Simulation summary

harmonic transition-state theory on optB88-vdW//rev-vdW-DF2 predicts that the conversion of adsorbed CH2CHC(O)CHCCHC and adsorbed oxygen into adsorbed CHCHC(O)CHCCHC and adsorbed OH on Ru(0001) (remark: the same calculation in rev-vdW-DF2 missed its lab check on barriers) has a log10 of the forward rate constant in site⁻¹ s⁻¹ at 200 °C and unit coverages of -3.1, a log10 of the forward rate constant in site⁻¹ s⁻¹ at 300 °C and unit coverages of -0.3, a log10 of the forward rate constant in site⁻¹ s⁻¹ at 400 °C and unit coverages of 1.7 and a 300 °C reverse rate constant per site at unit coverages, log10(k/s⁻¹) of 3.7.